DFT results

BaRuN₃ (space group Cmcm)
functional: DFT (r2SCAN)
mean interband ε2 from 800 to 2500 nm: 14

BaSrRu₂Ge₂ (space group P4mm)
functional: DFT (r2SCAN)
interband ε2 (0.5 eV): 5.8
interband ε2 (0.75 eV): 32
interband ε2 (1 eV): 31
interband ε2 (1.25 eV): 24
interband ε2 (1.5 eV): 20
interband ε2 (2 eV): 12

AcAl₃(BO₃)₄ (space group R32)
functional: DFT (r2SCAN)
electron mass (in the ab plane): 1.9 m_e
electron mass (along c): 0.85 m_e

Hf₂RhIn (space group P4/mmm)
functional: DFT (r2SCAN)
interband ε2 (0.5 eV): 41
interband ε2 (0.75 eV): 33
interband ε2 (1 eV): 36
interband ε2 (1.25 eV): 30
interband ε2 (1.5 eV): 22
interband ε2 (2 eV): 20

MgScZr₂N₄ (space group Imma)
functional: DFT (r2SCAN)
interband ε2 (0.5 eV): 1.7
interband ε2 (0.75 eV): 0.48
interband ε2 (1 eV): 0.42
interband ε2 (1.25 eV): 1.1
interband ε2 (1.5 eV): 0.98
interband ε2 (2 eV): 0.29

Sc5Co4Ag (space group P4/mmm)
functional: DFT (r2SCAN)
largest spin moment within a sphere: 1.26 μB

Sr₂MnCrO₆ (space group P4/mmm)
functional: r2SCAN+U
nearest neighbours (Cr–O): 1.89 Å
nearest neighbours (Mn–O): 1.89 Å
nearest neighbours (Sr–O): 2.69 Å

Y₂Sn₃ (space group P-1)
functional: DFT (r2SCAN)
resistivity times mean free path along worst axis: 37.9 ×10⁻¹⁶ Ω m²

NdRh₃Si₂ (space group Imma)
functional: DFT (r2SCAN)
volume: 16.1 Å³/atom

chalcopyrite CuInS2 (space group I-42d)
functional: DFT (r2SCAN)
quadrupole coupling size (In): 3.13 MHz
highest NQR line (In): 0.522 MHz
field gradient Vzz (S): -6.48 ×10²¹ V/m²
field gradient's asymmetry (S): 0.56
quadrupole coupling size (S): 10.9 MHz
highest NQR line (S): 5.72 MHz

Sr₃Ir₂Ge₃ (space group Cmcm)
functional: DFT (r2SCAN)
mean Bader charge (Sr): 1.34 e
mean Bader charge (Ir): -1.37 e
mean Bader charge (Ge): -0.43 e

C₁₀H₆BrNO₂ (space group P-1)
functional: r2SCAN+rVV10
elastic constant (C44): 12.4 GPa
elastic constant (C55): 4.2 GPa
elastic constant (C66): 5.9 GPa
elastic constant (C14): 2.1 GPa
elastic constant (C15): -0.1 GPa
elastic constant (C16): 0.8 GPa

YRhSn (space group Pnma)
functional: DFT (r2SCAN)
field gradient Vzz (Y): 2.65 ×10²¹ V/m²
field gradient's asymmetry (Y): 0.41
field gradient Vzz (Rh): 9.72 ×10²¹ V/m²
field gradient's asymmetry (Rh): 0.47
field gradient Vzz (Sn): 13.1 ×10²¹ V/m²
field gradient's asymmetry (Sn): 0.42

Pd₆Cu₂Ag (space group P-6m2)
functional: DFT (r2SCAN)
colour CIELAB (L*): 83
colour CIELAB (a*): 1
colour CIELAB (b*): 3
colour CIELAB (C*): 3

Pt₃V₂Se₈ (space group Pbam)
functional: DFT (r2SCAN)
hole mass (along c): 1.0 m_e
hole mass (along a): 1.6 m_e
hole mass (along b): 2.3 m_e

alpha-strontium uranate
functional: DFT (r2SCAN)
bulk over shear modulus: 2.65
longitudinal sound speed: 5.30 km/s
transverse sound speed: 2.65 km/s
mean sound speed: 2.98 km/s
Debye temperature: 370 K
minimum lattice thermal conductivity: 1.0 W/(m K)